Calculated properties

crystal; symmetry; case; functional; remark; result
hcp Ir; -; (0001) in-plane biaxial strain of -3%; SevenNet-0 (machine-learned potential); -; lowest ω_opt(Γ) (< 0 if imaginary) 52.32 cm⁻¹
BeCd4Zn3Te8; Pm; +2% biaxial strain in the (100) plane, other dimensions held; DFT (LDA); -; calculated band gap E_g 0.80 eV
tetragonal La2YAl3O9; P4/mmm; -; DFT-PBE; -; "Voigt–Reuss–Hill shear modulus 129.5 GPa; polycrystalline Young's modulus (Hill) 317.8 GPa; elastic stiffness c11 335.1 GPa; elastic stiffness c12 127.2 GPa; elastic stiffness c13 121.8 GPa"
tetragonal BaCaAs; I4/mmm; -; DFT-PBE; doubtful; unit cell dimension a 4.839 angstrom
4H-SiC; -; (0001) in-plane biaxial strain of +0.75%; non-SCC DFTB (tight binding); -; "total energy per atom referenced to zero strain 1.897 meV atom⁻¹; avg. in-plane stress (+ = tension) 3.727 GPa"
monoclinic SrZnVF7; C2; -; DFT-r2SCAN; -; maximum local spin moment 1.860 μB
hexagonal MnMoN2; P-6m2; at 12 gigapascals; DFT-r2SCAN; -; magnetic moment per atom 0.00 μB per atom
monoclinic Co2Ag2In3Al3; Pm; (001) in-plane biaxial strain of -4.5%; vdW-DF-C09; -; average volume per atom 17.3 Å^3/atom